crystal, space group, case, functional, remark, result
Ge2SSe3, C2, +2% biaxial strain in the (100) plane, DFT-PBE, -, longest Ge–neighbour distance in the first coordination sphere 2.404 Å; ε_⊥ (normal to the (100) plane) -1.946 %
Co2Si, #225, -, RPBE, -, magnetic moment 0.28 μB/atom
WNb3C2, #8, uniaxially strained by -1% along [001], DFT-r2SCAN, -, average volume per atom 13.6 Å³ per atom
TiW4, #166, -, LAK, doubtful: it includes the strain energy of another functional's geometry, E_form -0.04 eV atom⁻¹